According to r²SCAN, bcc Fe (Im-3m) has a nearest neighbours (Fe–Fe) of 2.48 Å. According to r²SCAN, FeAl12 (Im-3) has an elastic constant (C11) of 180 GPa, an elastic constant (C12) of 44.2 GPa and an elastic constant (C44) of 68.2 GPa. According to r²SCAN, cobalt monogermanide (P6/mmm) has an absorption of a small sphere in water (400 to 700 nm) of 18 μm²/μm³ and an absorption of a small sphere in water (700 to 1350 nm) of 3.2 μm²/μm³. At the r²SCAN+rVV10 level, NH4LuCl4 (C2/c) shows a distance to the next valence band of 0.03 eV. According to r²SCAN, MgZrFe4 (F-43m) has a magnetisation of 1.07 T and a spin polarisation at Fermi level of -70 %. At the r²SCAN level, ScAm(BO3)2 (R-3) shows an electron mass (in the ab plane) of 8.7 m_e and an electron mass (along c) of 12 m_e. At the HSE06 level, NiPd3Se8 (C2/m) shows a theoretical band gap of 0.00 eV. At the r²SCAN+rVV10 level, C9H10AsNO4 (P-1) shows a formation energy of -0.34 eV per atom.